Calculated properties

When Si in an interstitial position in cubic GaP is calculated with r2SCAN (remark: the guest may have taken a host atom's site), the distance from the Si atom to its nearest neighbour, P (charge 0) is 2.23 Å, the distance from the Si atom to its nearest neighbour, P (charge -1) is 2.32 Å and the distance from the Si atom to its nearest neighbour, Ga (charge -2) is 2.31 Å. We ran one-shot HSE06 on r2SCAN+rVV10 orbitals and geometries on a free-standing (101) film of 12 cation layers cut from polar orthorhombic (Pca21) HfO2 (polar axis c, bare) (remark: this method missed its lab check; it may have no barrier to the lower form; only metastable; the k-mesh can miss a band edge) and found that its ionisation energy (from the bulk band edge, polarization's positive face) is 5.44 eV and its ionisation energy (from the bulk band edge, polarization's negative face) is 9.55 eV. When the reaction SiH2Cl2* → SiH2Cl* + Cl* on Si/Ti-terminated C54-TiSi2(131) (axes a < b < c) is calculated with harmonic transition-state theory on optB88-vdW//rev-vdW-DF2 (remark: the same calculation in rev-vdW-DF2 missed its lab check on barriers; it probably has a faster way to split), the log10 of the forward rate constant in s⁻¹ (200 °C) is 9.3, the log10 of the forward rate constant in s⁻¹ (300 °C) is 9.9, the log10 of the forward rate constant in s⁻¹ (400 °C) is 10.3, the log10 of the backward rate constant in s⁻¹ (300 °C, per site at unit coverages) is -0.1 and the log10 of the reaction probability per collision from the gas (300 °C) is 0.0. We ran r2SCAN ΔSCF on r2SCAN+rVV10 geometries on a Cl atom (bonded to Al; accepting 2 H bonds from N) of intact adsorbed AlMe2Cl on β-Si3N4(0001) with 6.0 NH2 and 6.0 NH per nm² (coverage 0.67 per nm²) (remark: not checked against measurements) and found that its core-level Cl 2p3/2 binding-energy shift (relative to Cl bonded to Al in gaseous AlMe2Cl) is -2.75 eV, its initial-state part of the Cl 2p3/2 shift (relative to Cl bonded to Al in gaseous AlMe2Cl) is -1.67 eV and its final-state (screening) part of the Cl 2p3/2 shift (relative to Cl bonded to Al in gaseous AlMe2Cl) is -1.08 eV. We ran B2GP-PLYP-D3(BJ)//ωB97X-D3(BJ) on the gas-phase dissociation TiCpH3 → TiCpH2 + H (remark: not checked against measurements) and found that its bond dissociation energy at 0 K is 2.40 eV. When an ordered monolayer of the sulfonic acid C8H18O3S (R-SO3H → RSO3* + ½ H2, R = octyl) on unmodified ruthenium (0001) (4.54 molecules/nm², 2 per cell) is calculated with optB88-vdW on rev-vdW-DF2 geometries (remark: not checked against measurements; noisy by about 0.05 eV), the work function of the uncoated surface is 5.32 eV. We ran DD-PBE0 on HSE06 geometries on W on Si's site in 4H-SiC in P63mc (4H polytype, charge 0, spin 1, on the quasi-cubic site of Si, about C3v symmetry, nucleus: W with 4 C at 2.02 to 2.07 Å, part of the defect and with the most spin) (remark: transition-metal guests' couplings missed their lab check; the orbital term is left out, and may be large; the isotropic part lacks core polarization) and found that its axial ¹⁸³W hyperfine coupling b (A∥ = a + 2b) is 4.46 MHz. We ran ωB97M-V//r2SCAN+rVV10 on iPrNH2 adsorbed on hydroxylated α-Al2O3(0001), with 15.3 bridging OH per nm² (molecular adsorption, coverage 0.73 nm⁻²) (remark: not checked against measurements) and found that its adsorption energy (negative if bound) is -0.65 eV. We ran scalar-relativistic r2SCAN on an isolated pair of neutral Cr and Co atoms (lowest electronic state found, spin-unrestricted) (remark: spin-contaminated, so the true ground state's may differ) and found that its net number of unpaired spins (0.2 Å apart) is 1, its net number of unpaired spins (0.25 Å apart) is 1, its net number of unpaired spins (0.3 Å apart) is 1, its net number of unpaired spins (1.6 Å apart) is 3, its net number of unpaired spins (1.8 Å apart) is 3 and its net number of unpaired spins (2 Å apart) is 3. When an isolated neutral Sc–Kr atom pair (head-on approach along the lowest potential curve found, at the stated c.m. energy) is calculated with scalar-relativistic LDA (remark: not checked against measurements), the distance of closest approach (at 1 eV) is 2.216 Å, the distance of closest approach (at 3 eV) is 1.972 Å, the distance of closest approach (at 10 eV) is 1.676 Å, the distance of closest approach (at 30 eV) is 1.388 Å, the distance of closest approach (at 100 eV) is 1.068 Å and the distance of closest approach (at 300 eV) is 0.804 Å. When the gas-phase dissociation SnCl2(OiPr) → SnCl(OiPr) + Cl is calculated with ωB97M-V//ωB97X-D3(BJ) (remark: not checked against measurements), the bond dissociation energy at 0 K is 1.82 eV. When the reaction MoCp2H2 → MoH(C5H5)2* + H* (MoCp2H2 = bis(cyclopentadienyl)dihydridomolybdenum) on Cu$_2$O(100) with 5.6×10¹⁴ cm⁻² bridging OH (copper native oxide model) (surface cell area 1.43 nm², p = 10 Pa) is calculated with transition-state theory on rev-vdW-DF2//r2SCAN+rVV10 (remark: this method missed its lab check on sticking probabilities; a lower path may exist), the Arrhenius activation energy of the reaction from the adsorbed state (250 °C) is 1.65 eV, the log10 of the rate constant of the reaction from the adsorbed state in s⁻¹ (250 °C) is -3.5, the log10 of the reverse rate constant in s⁻¹ (250 °C) is -1.3 and the log10 of the forward rate per site in s⁻¹, ignoring the reverse reaction (250 °C) is -9.2. We ran PBE0-D3(BJ) on the gas-phase reaction As(NMe2)3 → AsH(NMe2)2 + MeN=CH2 and found that its magnitude of the transition state's imaginary frequency is 543 cm-1, its C-H distance in the transition state (breaking bond) is 2.141 Å, its As-N distance in the transition state (breaking bond) is 2.079 Å and its As-H distance in the transition state (forming bond) is 1.865 Å. We ran r2SCAN with half a core hole on an O atom (neighbours In at 2.15 Å (which has 6 O), In at 2.22 Å (6 O), In at 2.26 Å (6 O), In at 2.34 Å (5 O); 3.87 Å from the defect) at an O vacancy (charge +2; the missing O was bonded to 3 In and 1 Zn; nearest metals In at 2.5 Å, In at 2.5 Å, In at 2.6 Å, Zn at 2.7 Å and In at 3.3 Å) in non-crystalline In–Ga–Zn oxide with [In]:[Ga]:[Zn] = 10:1:1 (spectral broadening 1 eV, measured ZnO peak used as the energy calibration standard) (remark: not checked against measurements; a learned potential made the glass) and found that its peak cross-section of the O K-edge absorption (1st of 3 peaks) is 1.34 Mb, its peak cross-section of the O K-edge absorption (2nd of 3 peaks) is 0.99 Mb and its peak cross-section of the O K-edge absorption (3rd of 3 peaks) is 0.40 Mb. We ran PBE0-D3(BJ)/SMD//B3LYP-D4 on hydrolysis of the Si–N bond in the silicon nitride cluster model Si(OH)$_3$-NH$_2$ by water in aqueous solution (associative mechanism, in pure water, 6 extra water molecules treated explicitly) (remark: this method missed its lab check) and found that its Gibbs energy of the reactant complex relative to the separated reactants (25 °C) is -0.1 kJ/mol, its Gibbs energy of the first transition state relative to the separated reactants (Si-O forms, 25 °C) is 33.3 kJ/mol, its Gibbs energy of the first intermediate relative to the separated reactants (adduct, 25 °C) is 28.3 kJ/mol, its Gibbs energy of the second intermediate relative to the separated reactants (adduct, 25 °C) is 39.4 kJ/mol, its Gibbs energy of the third intermediate relative to the separated reactants (adduct, 25 °C) is -12.8 kJ/mol and its Gibbs energy of the fourth transition state relative to the separated reactants (Si-N breaks, 25 °C) is 4.0 kJ/mol. When the exchange reaction NbF$_5$(g) + BH$_3$(g) → NbHF$_4$(g) + BH$_2$F(g) is calculated with PBE0-D3(BJ)//ωB97X-D3(BJ) (remark: not checked against measurements), the reaction enthalpy at 298 K is 9.1 kJ/mol.